Task: estimate the r²SCAN result for tetragonal CaP2Pd4 in #136.
Answer: plasma frequency 3.77 eV, rms Fermi velocity 4.09 ×10⁵ m/s, resistivity times mean free path 15.7 ×10⁻¹⁶ Ω m², lowest plasma frequency 3.52 eV, highest plasma frequency 4.23 eV and resistivity times mean free path along best axis 13.1 ×10⁻¹⁶ Ω m²

Q: What does r²SCAN give for rhombohedral B6CeCo12 in #166?
A: The resistivity times mean free path along worst axis is 24.6 ×10⁻¹⁶ Ω m² and the spin polarisation of current is 70 %.